Simulation summary

L12 FePt3 (Pm-3m), -0.8% biaxial strain in the (001) plane
functional: DFT-PBEsol
remark: not the ground state; doubtful
magnetocrystalline anisotropy (positive for an easy axis): 0.127 meV/atom
orbital moment of the most magnetic element: 0.079 μB